Computed values

Compound & Symmetry & System & Functional & Proportion of states on the magnetic ions at the poorer edge of the DMFT band gap, defined as 0 if the gap is absent or set by a broad band [%] \\
\hline
rhombohedral intermetallic TaFe3 & #166 & double counting: fixed, kelvin: 600 & r2SCAN+DMFT at 600 K with a fixed double counting & 0.00 \\
NaSc3Ti5V6N15 & C2 & double counting: fixed, bands: r2scan, kelvin: 600 & r2SCAN+DMFT at 600 K with a fixed double counting & 0.00 \\
orthorhombic nickel cobalt selenide (NiCoSe4) & #62 & - & r2SCAN+DMFT at 600 K with a fixed double counting & 0.00 \\
orthorhombic manganese cobalt boride (MnCoB) & #69 & double counting: fixed, bands: pbesol, kelvin: 600 & PBEsol+DMFT at 600 K with a fixed double counting & 0.00 \\